Within LDA, InAl3Ga2Se5S (space group Cm) (remark: doubtful) is found to have an electron band mass of 0.38 m0. Within GAM, CuAgAl2S2Te2 (space group P1) is found to have an electron band mass of 0.17 m0.